Simulation summary

Formula & System & Functional & Remark & Result \\
\hline
ordinary-density a-SiO$_{2}$ constructed with a bond-switching algorithm & one CH4 molecule, at the migration bottleneck of one glass model, inside a ring with 7 Si and 7 O members, centred 2.29 Å from the nearest atom before gas insertion, tightest contact 2.18 Å from guest H to host O & r²SCAN on r²SCAN+rVV10 geometries & not checked against measurements; the glass is a bond-switching model & activation energy for permeation, from the gas phase to the top of the easiest path through the glass 1.55 eV; diffusion energy barrier ΔE$_{diff}$ (top of the easiest pathway through the glass, with the lowest-energy site as zero) 1.65 eV \\
initially clean Si(100)-p(2×2) (asymmetric dimers) with 10.2 H/nm² added & recoil ejection of SiH2 from the surface, SiH$_{2}$ recoiling as a unit along the outward normal, bound to the surface by 2 Si–Si bonds, its Si initially 1.27 Å below the uppermost atom, 1.18 nm² supercell at 0 K & DFT-r2SCAN & this method missed its lab check on differences between elements' cohesive energies & energy to remove a neutral SiH$_{2}$ fragment to infinity without any relaxation 5.11 eV \\
amorphous In-Ga-Zn oxide (In:Ga:Zn = 5:1:3) & Zn atom (bonded to 5 O; to 4 O without the defect; 2.87 Å from the defect) at an O vacancy holding one H (charge -1; as H on metal; the missing O was bonded to 1 Ga and 2 Zn; nearest metals In at 1.6 Å, In at 1.8 Å, Zn at 1.9 Å, Zn at 3.5 Å and In at 3.6 Å) & DFT-r2SCAN & such values missed their lab check; a learned potential made the glass; it may ionize in a larger cell; metals trap two of the electrons, and in HSE06 such forms are almost never as stable as charge +1 & electric quadrupole interaction constant C_Q(⁶⁷Zn) 17.3 MHz; quadrupolar asymmetry parameter η$_{Q}$ 0.55 \\
complexation equilibrium [Ni(H$_{2}$O)$_{6}$]²⁺ + C$_{4}$H$_{4}$O$_{5}$²⁻ ⇌ [Ni(C$_{4}$H$_{4}$O$_{5}$)(H$_{2}$O)$_{5}$] + H$_{2}$O in water & ligand, in any protonation state: L-malate & r²SCAN-D4/SMD//B3LYP-D4 with 12 explicit outer waters & the same calculation in ωB97M-V/SMD missed its lab check; the method's mean absolute error on like measurements is 1.9 log units & log₁₀ K$_{bind}$ (25 °C) 8.7 \\
Si0.5Ge0.5(100)-(2×1), with one Cl on each dimer atom versus amorphous SiO2 with 4.1 OH per nm² & initial uptake of BCl3 with no inhibitor, precursor partial pressure 10 Pa & transition-state theory on rev-vdW-DF2//r²SCAN+rVV10 (no better than guessing on published processes) & this method missed its lab check on sticking probabilities; first steps on ideal surfaces, not a film's selectivity; one patch of a glass that a learned potential made; the limits are for a further step that takes 1 s or no time; the slab has a lower form; this approach missed its lab check on selectivity & lower limit of [log10 R$_{uptake}$(Cl-terminated SiGe) − log10 R$_{uptake}$(SiO$_{2}$)] at 400 °C -22.9; lower limit of [log10 R$_{uptake}$(Cl-terminated SiGe) − log10 R$_{uptake}$(SiO$_{2}$)] at 500 °C -21.6; lower limit of [log10 R$_{uptake}$(Cl-terminated SiGe) − log10 R$_{uptake}$(SiO$_{2}$)] at 600 °C -20.6; upper bound on log10 of the uptake rate ratio of Cl-terminated SiGe to SiO$_{2}$ at 400 °C -14.3; upper bound on log10 of the uptake rate ratio of Cl-terminated SiGe to SiO$_{2}$ at 500 °C -12.4; upper bound on log10 of the uptake rate ratio of Cl-terminated SiGe to SiO$_{2}$ at 600 °C -10.9 \\
amorphous phase of In-Ga-Zn-O with 2:1:3 cation stoichiometry & O atom (bonded to 2 In, 1 Ga and 1 Zn; 3.38 Å from the defect) at an O vacancy (charge 0; the missing O was bonded to 2 In and 1 Zn; nearest metals Zn at 1.7 Å, In at 1.9 Å, In at 2.1 Å, In at 3.3 Å and Zn at 3.5 Å) & HSE06 on r²SCAN geometries & such values missed their lab check; a learned potential made the glass; it may ionize in a larger cell & ¹⁷O quadrupolar coupling constant C_Q 3.89 MHz \\
amorphous phase of In-Ga-Zn-O with 4:2:3 cation stoichiometry & O atom (bonded to 2 In and 2 Zn at 1.94 to 2.28 Å), pristine structure from quench run 1 & r²SCAN with semicore states & such values missed their lab check; a learned potential made the glass & ¹⁷O quadrupolar coupling constant C_Q 1.74 MHz \\
chlorinated m-HfO$_{2}$(-111) with 9.2 Cl/nm² & reaction Hf(CH3)2* + Cl* + CH4(g) → Hf(CH3)3* + HCl(g) at a top Hf atom (originally bonded to 4 O and 3 Cl), 1.31 nm² slab cell & r²SCAN+rVV10 & not checked against measurements; includes the strain of a crowded layer; may include a rearrangement of the surface & reaction energy of the ligand's uptake 2.45 eV \\